crystal; functional; remark; bond dissociation energy at 0 K [eV]
gas-phase dissociation Nb(tBu)Cl4 → Nb(tBu)Cl3 + Cl; B2GP-PLYP-D3(BJ)//ωB97X-D3(BJ); not checked against measurements; 3.03
gas-phase dissociation Zr(NMe2)3(SMe) → Zr(NMe2)3 + SMe; PBE0-D3(BJ)//ωB97X-D3(BJ); not checked against measurements; 3.77
the gas-phase dissociation P(SiMe3)Cl2 → P(SiMe3)Cl + Cl; CCSD(T)//ωB97X-D3(BJ); not checked against measurements; 3.33
gas-phase dissociation Sc(iPr)Cl2 → Sc(iPr)Cl + Cl; B2GP-PLYP-D3(BJ)//ωB97X-D3(BJ); not checked against measurements; 5.40
gas-phase dissociation La(vinyl)3 → La(vinyl)2 + C2H3; B2GP-PLYP-D3(BJ)//ωB97X-D3(BJ); not checked against measurements; 3.36
gas-phase dissociation VHEt3 → VEt3 + H; ωB97M-V//ωB97X-D3(BJ); not checked against measurements; 2.11
gas-phase dissociation Mn(EtCp)(OH) → Mn(OH) + EtCp; B2GP-PLYP-D3(BJ)//ωB97X-D3(BJ); not checked against measurements; 3.24
gas-phase dissociation Sc(vinyl)3 → Sc(vinyl)2 + C2H3; B2GP-PLYP-D3(BJ)//ωB97X-D3(BJ); not checked against measurements; 3.69